Simulation summary

ordered Cd0.5Zn0.5S in P3m1, No. 156
functional: r2SCAN
a: 3.969 angstrom
unit-cell edge length c: 26.33 angstrom
density: 4.474 g/cm3
mean nearest-neighbor separation: 2.404 angstrom